Q: What does PBE+D3(BJ) give for Bi3SbTe6 (Cm)?
A: The lattice constant a is 20.28 Å, the lattice constant b is 4.356 Å, the lattice constant c is 7.553 Å, the density is 7.595 g/cm³, the mean distance to the nearest neighbour is 3.069 Å and the β of the conventional cell is 97.10 °.

Q: What does PBEsol give for S substituting for P (site 1 of 3) in Ga4P3As (R3m) (1 in 12)?
A: The lattice constant a is 3.904 Å, the lattice constant c is 37.99 Å, the mean distance from the doped site to its 4 nearest neighbours is 2.457 Å and the change in volume per atom is 0.859 %.

Task: estimate the PBEsol result for an In-for-Si substitution (InSi) in TaSiC2 (P63mc) (1 of 8 replaced).
Answer: lattice constant a 3.237 Å, lattice constant c 11.02 Å, mean distance from the doped site to its 4 nearest neighbours 2.172 Å and change in volume per atom 2.692 %

Q: What does PBEsol give for a Mg-for-Si substitution (MgSi) (site 1 of 6) in ordered Si0.5Sn0.5 (P3m1) (dopant: Mg, 5.56%)?
A: The lattice constant a is 4.204 Å, the lattice constant c is 21.28 Å, the mean distance from the doped site to its 4 nearest neighbours is 2.657 Å and the change in volume per atom is 1.388 %.